Simulation summary

compound & system & method & remark & ¹⁷O QCC (C_Q) [MHz] \\
\hline
low-density a-InGaZnO$_4$ model with ρ = 5.53 g·cm⁻³ & O atom (bonded to 1 In and 2 Ga; to 1 In, 2 Ga and 1 Zn without the defect; 3.93 Å from the defect) at interstitial H (charge -1; as H on metal; nearest metals Ga at 1.7 Å, Zn at 1.8 Å, Zn at 2.1 Å, Zn at 3.3 Å and Ga at 3.7 Å) & HSE06 on r2SCAN geometries & such values missed their lab check; a learned potential made the glass; usually not the lowest form at this charge; includes a lasting rearrangement of the glass & 3.72 \\